Calculated properties

MgInZrN3 (R3m, no. 160) was studied in r2SCAN, where its net magnetic moment μ equals 0.00 μB/atom.
Within PBEsol, Co3Rh5 (C2/m, no. 12) (remark: the magnetic order is undecided) is found to have a net magnetic moment μ of 0.00 μB/atom.